r2SCAN run on As substituting for Ge or Si at the Ti₅Si₃(0001)/Si₀.₅Ge₀.₅(111) interface, impurity sheet density 1.88×10¹⁴ cm⁻² (remark: another sort of site lies lower; the contact is strongly strained; an idealized interface; this method failed its lab check) finished: energy relative to the main interface site (in place of Si, in the second atomic layer of Ti5Si3) = 0.00 eV, energy relative to the main interface site (in place of Si, in the third atomic layer of Ti5Si3) = 0.32 eV, energy relative to the main interface site (as an interstitial, in the interior of Ti5Si3) = -1.44 eV, energy relative to the main interface site (in place of Si, in the interior of Ti5Si3) = 0.27 eV
r2SCAN run on ReO3 on ZnO(10-10) finished: interface energy = 0.91 J/m²
r2SCAN run on LaPd₅ on a GaSb(110) substrate finished: interface energy = -0.53 J/m²
r2SCAN with hybrid band edges run on amorphous Sc1O1.29N0.14 on 4H-SiC (remark: a learned potential made the glass; this method failed a lab check: barrier for electrons) finished: electron barrier = 0.422 eV
r2SCAN+rVV10 with HSE06 band edges run on Mo0.75W0.25S2 on MoSi2N4 (remark: this method failed a lab check: barrier for holes) finished: hole barrier from the lower sheet into the upper = 0.179 eV
r2SCAN+rVV10 run on AgInS₂(110)/ZnSiAs₂(110) stack finished: work of separation = 1.52 J/m², shortest distance across = 2.18 Å, interface dipole = 0.14 eV
r2SCAN run on Cu_i at the C54-TiSi₂(111)/Si(001) interface, impurity sheet density 0.56×10¹⁴ cm⁻² (remark: another sort of site lies lower; an idealized interface; this method failed its lab check) finished: segregation energy (from the interior of Si) = -1.65 eV, segregation energy (from the interior of C54-TiSi2) = -1.65 eV, shift of the electron barrier (doped less clean) = 0.05 eV
r2SCAN+rVV10 with HSE06 band edges run on Fm-3m La(111) on P63mc ZnS(10-10) [4H polytype] (remark: this method failed a lab check: a barrier's change between two metals on one substrate) finished: electron barrier = 0.72 eV, hole barrier = 2.72 eV
r2SCAN run on crystalline Pt₃Al in contact with amorphous Al₂O₃ (remark: a learned potential made the glass; this method failed its lab check) finished: effective work function = 5.055 eV
r2SCAN+rVV10 run on Ce(111) on TiSi2(111) (C54 structure) finished: spacing = 1.75 Å
r2SCAN+rVV10 run on Im-3m Mo(100) on P63cm GdInO3(10-10) (remark: this method failed a lab check: work of separation) finished: work of separation = 2.56 J/m²
r2SCAN+rVV10 run on NaCl(100)/Cu₂WS₄(001) stack finished: work of separation = 0.27 J/m², shortest distance across = 3.02 Å, interface dipole = 0.02 eV
r2SCAN+rVV10 run on CuPd(110) on GaPO4(01−12) (berlinite structure) finished: spacing = 2.00 Å
r2SCAN+rVV10 run on I41/amd ZrSiO4(110) on Cmc21 Al4CO4(010) finished: work of separation = 1.10 J/m², shortest distance across = 1.86 Å, interface dipole = 0.52 eV
r2SCAN+rVV10 with HSE06 band edges run on tetragonal BaTiO₃(110)/PrCuS₂(110) heterostructure (remark: 4f levels left out) finished: valence offset (film less substrate) = -2.97 eV, conduction offset (film less substrate) = -1.74 eV
r2SCAN+rVV10 run on RuAl(100)/InGaO₃(11-20) stack (remark: this method failed a lab check: work of separation) finished: work of separation = 2.73 J/m²